{"formula": "the gas-phase reaction Ni(dmamp)2 → Ni(dmamp) + dmamp", "case": "dmamp: 1-dimethylamino-2-methyl-2-propoxo", "xc": "PBE0-D3(BJ)", "remark": "a ground state's spin is unsure", "initial-state Ni-O bond length for the ligand that is lost [Å]": 1.832, "initial-state Ni-N bond length for the ligand that is lost [Å]": 1.949, "summed Wiberg-Mayer bond order to the departing ligand": 0.81, "QTAIM charge of the leaving ligand in the reactant [e]": -0.50, "vertical bond dissociation energy, electronic energy only [kJ/mol]": 485}